First-principles data

Within HSE06 on r²SCAN geometries, a Ga atom (neighbours O at 1.80, 1.90 and 1.91 Å; H at 1.92 Å; nearest metal Ga at 2.77 Å; 1.62 Å from the defect) with the most spin in its sphere at an O vacancy holding one H (charge 0; as H on metal; the missing O was bonded to 4 Ga; nearest metals Ga at 1.6 Å, Ga at 2.0 Å, Ga at 2.2 Å, Ga at 2.2 Å and Ga at 3.3 Å) in amorphous Ga2O3 (remark: a learned potential made the glass; it may ionize in a larger cell; this form is never the stable one in HSE06) is found to have a site-projected s spin magnetisation (PAW sphere) of 0.103 electrons, a p component of the local spin magnetization in the PAW sphere of 0.090 electrons and a spin-up minus spin-down d occupation in the atom's PAW sphere of 0.009 electrons. Within r²SCAN, an In atom (neighbours O at 2.05, 2.09, 2.18, 2.21 and 2.30 Å; nearest metal In at 3.32 Å; 5.6 Å from the defect) at an O vacancy (charge +1; the missing O was bonded to 2 In and 1 Zn; nearest metals In at 2.0 Å, In at 2.1 Å, Zn at 2.1 Å, Ga at 2.9 Å and Zn at 3.4 Å) in a-InGaZnO$_{4}$ model prepared by cooling at 3 K/ps (remark: a learned potential made the glass; this form is never the stable one in HSE06) is found to have a site-projected s spin magnetisation (PAW sphere) of 0.005 electrons, a p component of the local spin magnetization in the PAW sphere of 0.002 electrons and a spin-up minus spin-down d occupation in the atom's PAW sphere of 0.001 electrons. An O atom (neighbours Ga at 1.83 Å (which has 3 O), Ga at 1.91 Å (4 O), Zn at 2.09 Å (5 O); 2.64 Å from the defect) at an O vacancy (charge +1; the missing O was bonded to 1 Ga and 2 Zn; nearest metals Ga at 1.8 Å, Zn at 1.8 Å, Zn at 1.8 Å, Zn at 3.1 Å and Zn at 3.4 Å) in amorphous Ga-Zn oxide (Ga:Zn = 1:5) was studied in LAK on r²SCAN geometries (remark: a learned potential made the glass; this form is never the stable one in HSE06), where its site-projected s spin magnetisation (PAW sphere) equals 0.007 electrons and its p component of the local spin magnetization in the PAW sphere equals 0.066 electrons. A Zn atom (neighbours O at 1.95, 1.97, 1.99 and 2.16 Å; H at 1.75 Å; nearest metal Ga at 2.85 Å; 1.75 Å from the defect) at interstitial H (charge 0; as H on metal; nearest metals Zn at 1.7 Å, Ga at 2.8 Å, Ga at 2.8 Å, Zn at 3.0 Å and Zn at 3.1 Å) in non-crystalline In–Ga–Zn oxide with [In]:[Ga]:[Zn] = 1:3:2 was studied in r²SCAN (remark: a learned potential made the glass; the structure isn't a minimum in HSE06; this form is never the stable one in HSE06), where its site-projected s spin magnetisation (PAW sphere) equals -0.009 electrons, its p component of the local spin magnetization in the PAW sphere equals 0.017 electrons and its spin-up minus spin-down d occupation in the atom's PAW sphere equals 0.077 electrons. An In atom (neighbours O at 2.03, 2.04, 2.09 and 2.15 Å; nearest metal In at 3.22 Å; 2.35 Å from the defect) at an O vacancy (charge +1; the missing O was bonded to 2 In and 2 Zn; nearest metals Zn at 1.7 Å, In at 2.1 Å, Zn at 2.3 Å, In at 2.4 Å and In at 3.8 Å) in amorphous In-Ga-Zn oxide (In:Ga:Zn = 3:1:1) was studied in r²SCAN (remark: a learned potential made the glass; it may ionize in a larger cell; this form is never the stable one in HSE06), where its site-projected s spin magnetisation (PAW sphere) equals 0.003 electrons, its p component of the local spin magnetization in the PAW sphere equals -0.001 electrons and its spin-up minus spin-down d occupation in the atom's PAW sphere equals 0.000 electrons. Within HSE06 on r²SCAN geometries, a Ga atom (neighbours O at 1.84, 1.84 and 1.94 Å; nearest metal Ga at 3.01 Å; 1.75 Å from the defect) with the most spin in its sphere at an O vacancy (charge +1; the missing O was bonded to 3 Ga; nearest metals Ga at 1.8 Å, Ga at 1.9 Å, Ga at 2.9 Å, Zn at 3.7 Å and Ga at 3.7 Å) in amorphous Ga-Zn oxide (Ga:Zn = 5:1) (remark: a learned potential made the glass; this form is never the stable one in HSE06) is found to have a site-projected s spin magnetisation (PAW sphere) of 0.164 electrons, a p component of the local spin magnetization in the PAW sphere of 0.127 electrons and a spin-up minus spin-down d occupation in the atom's PAW sphere of 0.001 electrons.